Calculated properties

Si4O5N2 on Si(001), N atom (bonded to 2 Si at 1.61 Å with an angle of 157°; 3.7 Å from the defect's centre; 1.7 Å into the amorphous Si4O5N2 from the interface) at an N vacancy (charge -1; 1.6 Å into the amorphous Si4O5N2 from the interface) in a stack by HSE06 ΔSCF (remark: atoms' shifts narrowly missed their lab check; one small model of the interface) → core-level N 1s binding-energy shift (relative to the same atom without the defect) -3.45 eV
amorphous In-Zn oxide (In:Zn = 1:2), O atom (neighbours Zn at 1.93 Å (which has 4 O), Zn at 1.96 Å (4 O), In at 2.22 Å (6 O), In at 2.32 Å (5 O)), defect-free, quenched sample 1, 1 eV broadening, energy scale calibrated to ZnO's measured peak by r2SCAN with a full core hole (remark: such values missed their lab check; a learned potential made the glass) → onset of the O K-edge absorption (where the cross-section reaches 0.25 Mb) 531.79 eV, centroid of the O K-edge absorption (over 528 to 548 eV) 538.49 eV, peak energy of the O K-edge absorption (1st of 4 peaks) 533.4 eV, peak energy of the O K-edge absorption (2nd of 4 peaks) 536.5 eV, peak energy of the O K-edge absorption (3rd of 4 peaks) 539.5 eV, peak energy of the O K-edge absorption (4th of 4 peaks) 546.7 eV
perovskite-phase BaTiO3 with 1 scandium substituted for titanium and 1 hydrogen interstitial for every 8 formula units, lowest arrangement found, stress-free, space group P1, pseudocubic axes a ≤ b ≤ c by PBEsol (remark: not checked against measurements; the cell is polar, so this may be a frozen ferroelectric's response; includes local shifts around the defects) → ionic polarization from formal charges 16.9 μC/cm²
α-AlF3(01-12) (CN = 5 site), ligand transfer F* + AlCl(CH3)2 → Cl* + AlF(CH3)2, which hands Cl to a top Al atom (originally bonded to 5 F; already with 1 Cl in place of as many F), 1.92 nm² cell by ωB97M-V//r2SCAN+rVV10 (remark: r2SCAN+rVV10 missed its lab check on barriers; a lower path may exist; other bonds change too; the products lie above the transition state; the saddle covers only part of the step; the saddle may be that of another motion) → activation barrier (from the start of the path) 0.05 eV, transition-state energy (relative to the separated reactants) -1.28 eV
an extra Si atom in amorphous W50Si20N30, relaxed from the largest voids, mean over sites by RPBE on r2SCAN geometries (remark: the same calculation in r2SCAN missed its lab check; a learned potential made the glass; the glass settled further at some sites; some hops don't start from their lowest state; single hops understate the barrier to diffusion) → barrier of the easiest single hop 0.74 eV, solution energy at the easiest hop's saddle (against bulk Si) 1.40 eV
reaction Al(hfac)(CH3)* → Al(hfac)* + CH3* on Al/Cu-terminated η2-CuAl(001) (axes b < c < a), hfac: hexafluoroacetylacetonate by RPBE//rev-vdW-DF2 (remark: this method puts whole depositions too far uphill) → reaction energy (each species adsorbed separately) 0.68 eV
substitutional Re on the W site in amorphous W4N, mean over sites by r2SCAN (remark: not checked against measurements; a learned potential made the glass; sites were chosen for an easy hop of the host's atom) → barrier to hop into a neighbouring W vacancy 1.00 eV
reactant complex (RC) of the protolysis ZrCl2F2(g) + HF(g) → ZrClF3(g) + HCl(g), singlet by ωB97M-V//ωB97X-D3(BJ) (remark: not checked against measurements) → enthalpy at 298 K relative to the separated reactants -34.5 kJ/mol
La at the coincidence interface of Cu(111) with N-terminated TiN(111), substituting on the most open Cu site, one solute atom per 0.66 nm², matched at 4:3 surface cells, rotated by 30°, TiN strained by -2.4% and -2.4% by r2SCAN (remark: not checked against measurements; an idealized interface, with no sites tried inside the TiN; may depend strongly on the coverage; the two sides sheared, so it depends on the coverage) → segregation energy from a substitutional site in bulk Cu (negative if bound) 0.34 eV
pristine m-ZrO2(001), ordered monolayer of the amine C18H39N (R-NH2 → RNH2*, R = octadecyl) by rev-vdW-DF2 (remark: not checked against measurements; the surface may rebuild to a lower form; a small difference, which magnifies errors; at one density or more, includes a rearrangement of the surface) → reaction energy per added molecule (on going from 2.48 to 3.73 per nm², negative if favourable) -3.0 eV
C dangling bond (backed by three Si, a C adatom over a second-layer C) near the interface of SiO2 on the polar faces of 4H-SiC (model 2), 0.5 Å into the amorphous SiO2 from interface 1, the Si face, (0001), of 4H-SiC against SiO2, total charge 0, reaction: C• + H2 → C-H + H by r2SCAN (remark: one path at one site in one model; the released atom ends up bonded, not free; the same calculation in HSE06 missed its lab check) → forward barrier 0.24 eV, reverse barrier 2.90 eV, reaction energy (final less initial state) -2.66 eV
bare β-Ga2O3(010), O atom (bonded to H and C; donating an H bond to O) of intact adsorbed HCOOH, coverage 0.73 per nm² by r2SCAN+rVV10 (remark: the surface is metastable, as it has a lower form; at best metastable, as a reacted form is lower; a bond of the surface opens) → bond length O-H 1.01 Å, bond length O-C 1.34 Å, hydrogen-bond length from H to its acceptor (donated to O) 1.55 Å, height above the adsorbate-free surface's top heavy atom 1.9 Å